Compound & Symmetry & Case & Method & Remark & Result \\
\hline
Pd2Si & P-62m & Sb migration by the interstitial mechanism & PBEsol on r²SCAN geometries & not checked against measurements; a lower, disordered structure isn't counted & migration energy along [001] 3.40 eV; upper bound on the migration barrier for three-dimensional diffusion 3.87 eV; solution energy at the highest saddle point, relative to bulk Sb 4.62 eV \\
diffusion of the pair of substitutional Zn and a vacancy on Si sites in bulk C11b MoSi2 & - & - & PBEsol & not checked against measurements & barrier to migration 0.60 eV \\
theta-Al2O3 & C2/m & Ca migration by the interstitial mechanism, path: the lowest for long-range travel along one line, charge +2 & r2SCAN & not checked against measurements & activation barrier for hopping 0.94 eV; volume of migration, defined as +∂E$_{m}$/∂p 3.4 Å3; ∂E$_{m}$/∂ε$_{biax}$ in the (001) plane, tensile strain positive -180 meV/%; slope of the hopping barrier versus tensile strain for uniaxial loading along [100] -137 meV/% \\
fcc nickel & - & V$_{Ni}$-mediated Sn$_{Ni}$ diffusion, path: the lowest for long-range travel & RPBE & - & activation barrier for hopping 1.19 eV \\
NiAl & Pm-3m & Re migration by the vacancy mechanism, on Ni's site, paired with a vacancy of Ni & optB86b-vdW on r²SCAN geometries & not checked against measurements; activation energies built on it missed their lab check & 3D migration barrier 3.40 eV; peak energy of the highest impurity–vacancy exchange step, measured from the most strongly bound impurity–vacancy pair 3.40 eV \\
NbN & P-6m2 & Ge migration by the vacancy mechanism, on Nb's site, paired with a vacancy of Nb & PBEsol on r²SCAN geometries & not checked against measurements; activation energies built on it missed their lab check & migration energy in the (001) plane 2.41 eV; upper bound on the migration barrier for three-dimensional diffusion 3.44 eV; peak energy of the highest impurity–vacancy exchange step, measured from the most strongly bound impurity–vacancy pair 0.09 eV \\
cubic scandium oxide & Ia-3, no. 206 & diffusion of interstitial Au, path: the lowest for long-range travel, charge +1 & PBEsol & not checked against measurements & activation barrier for hopping 1.17 eV \\
diffusion of the pair of substitutional S and a vacancy on Ir sites in bulk CsCl-type IrAl & - & - & r2SCAN & not checked against measurements & barrier to migration 4.65 eV \\
Al3 Ru2 & I4/mmm, no. 139 & vacancy-mediated Zr diffusion, on Al's site, paired with a vacancy of Al & optB86b-vdW on r²SCAN geometries & not checked against measurements; a lower, disordered structure isn't counted; an upper bound; activation energies built on it missed their lab check & migration energy in the (001) plane 1.33 eV; upper bound on the migration barrier for three-dimensional diffusion 3.65 eV; peak energy of the highest impurity–vacancy exchange step, measured from the most strongly bound impurity–vacancy pair 0.75 eV \\
Al1 C1 Ti2 & P6$_{3}$/mmc, no. 194 & diffusion of interstitial Li & PBEsol on r²SCAN geometries & not checked against measurements & migration energy in the (001) plane 0.48 eV; upper bound on the migration barrier for three-dimensional diffusion 4.49 eV; solution energy at the highest saddle point, relative to bulk Li 1.59 eV \\
bcc niobium & - & V$_{Nb}$-mediated Au$_{Nb}$ diffusion, path: the lowest for long-range travel & RPBE & an unconfirmed saddle & activation barrier for hopping 0.93 eV \\
cubic gallium phosphide & - & diffusion of interstitial Hf, path: the lowest for long-range travel, charge +4 & r2SCAN & not checked against measurements & activation barrier for hopping 2.33 eV; volume of migration, defined as +∂E$_{m}$/∂p 1.7 Å3; ∂E$_{m}$/∂ε$_{biax}$ in the (001) plane, tensile strain positive -11 meV/%; minimum strain derivative of the migration barrier over orientations, uniaxial stress along [110] (tensile strain positive) -49 meV/%; max. dE_m/dε over orientations (uniaxial stress ∥ [110], tensile ε > 0) 38 meV/% \\
C1 N1 Ti2 & I4$_{1}$/amd, no. 141 & diffusion of interstitial Ta, an ordered alloy & RPBE on r²SCAN geometries & not checked against measurements & migration energy along [100] 1.94 eV; upper bound on the migration barrier for three-dimensional diffusion 2.71 eV; solution energy at the highest saddle point, relative to bulk Ta 10.44 eV \\
diffusion of the pair of substitutional Cl and a vacancy on Sc sites in bulk L12 Al3Sc & - & - & r2SCAN & not checked against measurements; a path might leave an antisite behind & barrier to migration 2.52 eV \\
Ni3Si & Pm-3m & K migration by the vacancy mechanism, on Ni's site, paired with a vacancy of Ni & PBEsol on r²SCAN geometries & not checked against measurements; activation energies built on it missed their lab check & 3D migration barrier 2.26 eV; peak energy of the highest impurity–vacancy exchange step, measured from the most strongly bound impurity–vacancy pair 2.26 eV \\
titanium monosilicide & Pnma, no. 62 & diffusion of interstitial Mg, axes b < c < a & r2SCAN & not checked against measurements & migration energy along [010] 1.69 eV; 3D migration barrier 1.71 eV; solution energy at the highest saddle point, relative to bulk Mg 7.39 eV; ΔE (true interstitial − most stable form, on a host atom's site) 0.24 eV; migration barrier for purely interstitial diffusion, without occupying a host lattice site 1.44 eV \\